Q: What does r2SCAN meta-GGA give for CsSrCdF6 (Imma)?
A: The nearest neighbours (Cd–F) is 2.07 Å, the nearest neighbours (Sr–F) is 2.37 Å and the nearest neighbours (Cs–F) is 2.94 Å.

Q: What does r2SCAN meta-GGA give for Sc4Mn2In3C3 (C2/c)?
A: The net magnetic moment is 0.00 μB/atom.

Task: estimate the r2SCAN meta-GGA result for Ag2PtF8 (C2/m).
Answer: sizes of spin moments (with spin-orbit coupling, Ag) 0.49 μB

Q: What does r²SCAN+rVV10 give for C17H19ClN2O3 (C2)?
A: The electrons per atom (filled shells, N 2p) is 3.0, the band centre from the valence band top (filled shells, N 2p) is -7.06 eV, the electrons per atom (filled shells, Cl 3p) is 5.7 and the band centre from the valence band top (filled shells, Cl 3p) is -0.91 eV.

Task: estimate the r2SCAN meta-GGA result for TaW (Fd-3m).
Answer: wavelength (dip in reflectance) 390 nm and reflectance (dip in reflectance) 49 %

Q: What does r²SCAN+U give for FeScF6 (R-3)?
A: The field gradient Vzz (Fe) is -0.24 ×10²¹ V/m², the field gradient's asymmetry (Fe) is 0.00, the field gradient Vzz (Sc) is -0.23 ×10²¹ V/m², the field gradient's asymmetry (Sc) is 0.00, the quadrupole coupling size (Sc) is 1.22 MHz and the highest NQR line (Sc) is 0.261 MHz.

Q: What does r2SCAN meta-GGA give for Ca5MgZn6 (Immm)?
A: The plasma frequency is 4.77 eV, the rms Fermi velocity is 5.74 ×10⁵ m/s, the resistivity times mean free path is 13.4 ×10⁻¹⁶ Ω m², the lowest plasma frequency is 4.21 eV, the highest plasma frequency is 5.34 eV and the resistivity times mean free path along best axis is 10.6 ×10⁻¹⁶ Ω m².

Task: estimate the r²SCAN with spin–orbit coupling result for MnIr4 (I4/m).
Answer: magnetic anisotropy constant -1.92 MJ/m³ and magnetic anisotropy energy -0.84 meV per magnetic atom

Task: estimate the r2SCAN meta-GGA result for ThOs2Si2 (I4/mmm).
Answer: mean interband ε2 from 800 to 2500 nm 20

Task: estimate the r2SCAN meta-GGA result for SrAuSn3 (Cmmm).
Answer: states at the Fermi level per eV per atom of its element (Sr 4d) 0.32, states at the Fermi level per eV per atom of its element (Au 5d) 0.074, states at the Fermi level per eV per atom of its element (Sn 5s) 0.062 and states at the Fermi level per eV per atom of its element (Sn 5p) 0.28

Task: estimate the r2SCAN meta-GGA result for La4MgGe2 (Cc).
Answer: mean Bader basin volume (La) 28.2 Å³, mean Bader basin volume (Mg) 26.7 Å³ and mean Bader basin volume (Ge) 36.2 Å³

Q: What does r²SCAN+rVV10 shifted to the HSE06 gap give for Rb2PbCdCl6 (Fm-3m)?
A: The refractive index at long wavelengths is 1.81, the electronic permittivity is 3.28, the refractive index at 589 nm is 1.86, the Abbe number is 21, the onset of direct absorption at 1 per μm is 4.36 eV and the computed onset above band gap is 0.90 eV.